At the PBEsol level, hexagonal Co₂Al₅ intermetallic [P6₃/mmc] (remark: doubtful: the average over energy may be far from the value at the Fermi level itself, and can even change the other way) shows a density of states within about 0.4 eV of the Fermi level of 0.286 states/eV per atom. According to WC, Zr substituting for Hf in HfTiN [Cmmm] (1 in 8) has a density of states within about 0.4 eV of the Fermi level of 0.481 states/eV per atom. According to WC, La substituting for Y in YB6 [Pm-3m] (1 in 4) has a density of states within about 0.4 eV of the Fermi level of 0.124 states/eV per atom. According to rev-vdW-DF2, N substituting for O in IrO2 [P42/mnm] (1 in 16) has a density of states within about 0.4 eV of the Fermi level of 0.445 states/eV per atom.